According to PBEsol, NaTl2CrCl6 [P-3m1] has a largest spin moment on one atom of 2.720 μB.
At the N12 level, TiVO3 [R-3] shows a largest spin moment on one atom of 1.892 μB.
At the HSE12 level, CoCu5 [Pm] shows a largest spin moment on one atom of 2.041 μB.
According to PBEsol+D3(BJ), Ca2CuF8 [C2/m] has a largest spin moment on one atom of 0.000 μB.
At the r2SCAN level, the point defect v_Pt⁰ (6-fold site) in MnPt3O6 [Cmmm] (30-atom cell) (remark: not the ground state; doubtful: the result may have an error that comes from the set-up or the analysis) shows a largest spin moment on one atom of 3.785 μB.
According to PBEsol, Y substituting for Ba in Ba2LaRuO6 [P-1] (1 in 6) (remark: not the ground state; doubtful: differences from other cells or methods may come from unequal k-meshes, smearings or other settings) has a largest spin moment on one atom of 1.519 μB.
At the PBEsol level, the (101) surface of EuZnSbF [P4/nmm] (7.7 Å film) shows a largest spin moment on one atom of 6.769 μB.
According to Hartree-Fock, MgV2O5 [Cmcm] has a largest spin moment on one atom of 0.856 μB.